Crystal	Symmetry	System	Theory	Remark	Result
Ti6W5Al	Immm	-	vdW-DF2	-	computed bandgap energy 0.0 eV
Au2ZnSiSe4	Pmn21	uniaxial strain ε = -3% along [001]	HSE	-	computed bandgap energy 1.8 eV
TaTiCo3Al3	Pmm2	-	r²SCAN	doubtful: the cells may be in different spin or electronic states, so their differences needn't come from the stated change	volume 13 Å³/atom
Cu2TiTe3	P21/m	-	r²SCAN+D3(BJ)	-	mean distance d_avg of the 10 nearest atoms from the Ti site 2.845 Å
HgTeSe2	C2/m	-	LDA	-	volume 25 Å³/atom
CaGa2Se2Te2	Cccm	+3.6% biaxial strain in the (001) plane	GGA-PBEsol	-	volume 29 Å³/atom
MnZn	P4/mmm	on the lattice of MnAl	r²SCAN	-	bulk modulus B0 48 GPa
K2CdSiSe4	I-42m	-	HSE	-	computed Eg (direct) 2.413 eV; mh* (harmonic average over directions) 1.240 m₀